Formula; Symmetry; Case; Functional; Remark; Result
Al4SnO7; Pmn21; interstitial I; the study of a defect (r2SCAN, against HSE06's band edges); -; "defect's formation energy in mid-gap, under the growth that favours it 3.71 eV; interstitial's formation energy in mid-gap, from its element 2.65 eV"
triclinic Sn₂₄TiGe₇O₄₀; P1, #1; -; HSEsol; -; formation energy -1.45 eV/atom
hexagonal GaSr₃N₃; P6₃/m, #176; anion: N; r2SCAN+rVV10; -; energy of hydrolysis to NH3 -3.89 eV per H₂O
orthorhombic Os₂YSiC; Cmcm, #63; -; r2SCAN+rVV10; -; "shear modulus 95 GPa; Young's modulus 249 GPa"
orthorhombic Ga₅Au₃Dy₂; Cmc2₁, #36; -; r2SCAN; -; formation energy -0.65 eV/atom
orthorhombic SnPb₃Ni₄(103) surface; Pmmn, #59; spin-paired calculation; r2SCAN; -; work function 4.29 eV
quadruple perovskite calcium copper ruthenate(321) surface; -; -; PBEsol; -; surface energy 1.37 J/m2
triclinic Hf₇RhO₁₆; P1, #1; -; r2SCAN; -; bulk modulus 136 GPa
TaNbC2; R-3m; (10-14) surface; r2SCAN+rVV10; -; work function 3.70 eV
Pd4AuB; C2/m; (31-1) surface; r2SCAN; -; work function 4.88 eV
monoclinic In₇Pt₄La₃(112) surface; C2/m, #12; -; r2SCAN; on (112), O next to In and La, H to La and Pt; "barrier to splitting adsorbed H2O in r2SCAN 0.46 eV; transition-state energy for splitting H2O in r2SCAN -0.422 eV"
triclinic CrMo₁₂Si₂₃; P1, #1; -; r2SCAN; -; formation energy -0.40 eV/atom
InAl2P3; Cc; interstitial H; the study of a defect (r2SCAN, against HSE06's band edges); -; defect's formation energy in mid-gap, under the growth that favours it 1.88 eV
orthorhombic Hf₆ZnN₄; Cmcm, #63; -; r2SCAN; -; volume 13.6 Å³/atom
tetragonal Ru₂ZrY(001) surface; P4/mmm, #123; -; r2SCAN; -; work function 2.52 eV
monoclinic Zr₈C₃O₂(310) surface; C2/m, #12; -; r2SCAN; -; surface energy 1.93 J/m2
cubic strontium stannate; -; -; HSE06 with spin-orbit coupling where it matters, at 300 K; -; density-of-states mass of the electrons in HSE06 0.23 mₑ
tetragonal Al₁₁Ba(101) surface; I4₁/amd, #141; -; r2SCAN; -; work function 3.61 eV
tetragonal Cu₈As; I4/mmm, #139; -; r2SCAN; -; formation energy 0.03 eV/atom
Tb10In3Sb3; P-62m; -; r2SCAN+rVV10; -; volume 28.2 Å³/atom
orthorhombic Pd₃CaSrBaO₆; Fmmm, #69; spin-paired calculation; r2SCAN; -; "shear modulus 24.8 GPa; Young's modulus 67.9 GPa"
trigonal InSiSe₃; P-31m, #162; -; HSE06; -; theoretical band gap 1.48 eV
ZrSbH; P4/nmm; -; r2SCAN; -; net magnetic moment 0.00 μB/atom
tetragonal HfLi₄Te₄; I-42m, #121; -; r2SCAN+rVV10; -; "density 4.35 g/cm³; energy above competing phases 99 meV/atom; cohesive energy 3.59 eV/atom"
orthorhombic InAgSeS; I2₁2₁2₁, #24; -; HSE06; -; theoretical band gap 1.23 eV
triclinic ZrGa₁₆La₇O₃₆; P1, #1; -; HSEsol; -; theoretical band gap 1.03 eV
CrMgNa₂F₇ weberite(001) surface; -; -; r2SCAN+U; -; surface energy 0.78 J/m2
monoclinic BaPtAs₂O₈; C2/m, #12; -; r2SCAN; -; "density-of-states mass of the electrons 5.78 mₑ; density-of-states mass of the holes 4.27 mₑ; electrons' least distance to the next band, among the states near their edge 0.56 eV; electron mass in the lightest direction 0.71 mₑ; distance from the electrons' edge to the other spin's 0.00 eV; electrons' distance to the next band at their edge 0.82 eV"
tetragonal InAuMg₂Te₄; I-42m, #121; -; r2SCAN+rVV10; -; formation energy -0.62 eV/atom
Cu2ZnSiS4; Pmn21; -; r2SCAN; -; "electronic permittivity behind the polarons 6.69; static permittivity behind the polarons 8.8; mean energy of the longitudinal polar phonons 40 meV"
monoclinic CdPb₂TeO₆; P2₁/c, #14; -; r2SCAN+rVV10; -; net magnetic moment 0.00 μB/atom
Ag2In2Te3S; C2; (101) surface; r2SCAN+rVV10; -; surface energy 0.42 J/m2